First-principles data

compound	symmetry	theory	remark	excess enthalpy over a mechanical mixture of P4/mmm WFe3Si2 and P4/mmm MoFe3Si2 [meV per atom]
MoWFe6Si4	I4/mmm	LDA	doubtful: it includes the strain energy of another functional's geometry	-0.642